Calculated properties

| Formula | Space group | Method | Remark | Result | lab value |
|---|---|---|---|---|---|
| YBiO2Cl2 | P21/m | r2SCAN+D4 | without LO-TO splitting | highest-frequency Γ mode without LO–TO splitting 532 cm^-1 | - |
| B2 LuAu | Pm-3m | r²SCAN | - | calculated energy gap 0.00 eV | band gap 0 eV (CsCl type, a metal, no gap) |